Computed values

When Ga5Al3As8 (space group Amm2) is calculated with TM (remark: doubtful: it includes the strain energy of another functional's geometry), the formation energy from the elements is -0.34 eV per atom.

We ran r2SCAN+rVV10 on ZrAg5 (space group Cmmm) and found that its formation energy from the elements is 0.07 eV per atom.